Calculated properties

When P21/c-phase ZrO2 with 6.25% of the cation sites taken by Gd and 3.12% of the anion sites taken by F (stress-free, Zr30Gd2O62F2 SQS supercell, one configuration) is calculated with DFT (PBEsol), the ⟨ε^S⟩, static relative permittivity is 20.3, the lowest principal low-frequency permittivity at constant strain, electronic plus ionic is 16.8, the middle eigenvalue of the static dielectric tensor at fixed strain is 21.4 and the greatest principal value of the static relative permittivity tensor at zero strain change is 22.8.